Simulation summary

triclinic ordered NiGe0.125Si0.875 (space group P-1)
functional: r²SCAN, Reuss's bound at 300 K
Reuss bulk modulus K_R at room temperature (r2SCAN): 166.4 GPa

Mn2VO5 (space group C2/c)
functional: r²SCAN, Reuss's bound at 300 K
Reuss bulk modulus K_R at room temperature (r2SCAN): 111.0 GPa

Hf4GeSi3 (space group P21/m)
functional: r²SCAN, Reuss's bound at 300 K
Reuss bulk modulus K_R at room temperature (r2SCAN): 148.3 GPa

Ti2Pt (space group Fd-3m)
functional: r²SCAN, Reuss's bound at 300 K
Reuss bulk modulus K_R at room temperature (r2SCAN): 166.8 GPa

triclinic ordered ZrGe0.125Si0.875 (space group P-1)
functional: r²SCAN, Reuss's bound at 300 K
Reuss bulk modulus K_R at room temperature (r2SCAN): 141.7 GPa

tetragonal Ca3YZn4 (space group P4/mmm)
functional: r²SCAN, Reuss's bound at 300 K
Reuss bulk modulus K_R at room temperature (r2SCAN): 39.4 GPa

orthorhombic lithium orthoplumbate (space group Cmcm)
functional: r²SCAN, Reuss's bound at 300 K
Reuss bulk modulus K_R at room temperature (r2SCAN): 65.5 GPa

orthorhombic La2RuRh4B4 (space group Fmmm)
functional: r²SCAN, Reuss's bound at 300 K
Reuss bulk modulus K_R at room temperature (r2SCAN): 183.1 GPa